ZnIn4N4S (R3m, #160), (0001)-plane biaxial strain: -1% by r²SCAN+SOC => strain energy Es 2.650 meV/atom, average in-plane stress (σxx + σyy)/2 (tensile > 0) -2.632 GPa
zinc-blende HgSe, (111)-plane biaxial strain: -3% by Stillinger-Weber (force field) => strain energy Es 14.18 meV/atom, average in-plane stress (σxx + σyy)/2 (tensile > 0) -2.756 GPa
Al3B2As5 (Imm2, #44), (100)-plane biaxial strain: -3% by PET-MAD-S 1.6+D3(BJ) (machine-learned potential) => strain energy Es 24.23 meV/atom, average in-plane stress (σxx + σyy)/2 (tensile > 0) -7.162 GPa
SnCl2 (C2/m), +2.4% biaxial strain in the (100) plane by LDA => strain energy Es 1.705 meV/atom, average in-plane stress (σxx + σyy)/2 (tensile > 0) 0.454 GPa